- diamond cubic silicon (Fd-3m), substitutional Ta, q = -1, 2 unpaired spins: r2SCAN meta-GGA Ta–Si distance to the 4 nearest Si neighbors 2.49 Å, radial force constant k_r between Ta and each of its 4 nearest Si neighbours 10.0 eV/Å²